Computed values

| compound | space group | method | share of F p in the valence edge [%] |
|---|---|---|---|
| cesium copper fluoride CsCuF$_5$ | Immm | r2SCAN | 70 |